Computed values

| crystal | case | theory | remark | result |
|---|---|---|---|---|
| bare Cu(111) | surface Cu atom (bonded to 9 Cu, and to 2 C and Co of the adsorbate; 0.2 Å above the adsorbate-free surface's top heavy atom) beside intact adsorbed dicobalt hexacarbonyl tert-butylacetylene, coverage 0.67 per nm² | r2SCAN on r2SCAN+rVV10 geometries | partly dissociated, with a bond stretched by over 18% | Bader charge of Cu (ground state) 0.16 e; Bader charge of Cu (with the core hole, counting its charge) 0.65 e |
| bare Cu2O(111) surface | surface Cu atom (bonded to O, and to C of the adsorbate; 0.5 Å below the adsorbate-free surface's top heavy atom) beside intact adsorbed Mo(CO)6, adsorption density 0.81 nm⁻² | r2SCAN on r2SCAN+rVV10 geometries | another termination may be more stable; the surface is metastable, as it has a lower form; partly dissociated, with a bond stretched by over 18%; includes a rearrangement of the slab; a bond of the surface opens | Bader charge of Cu (ground state) 0.45 e |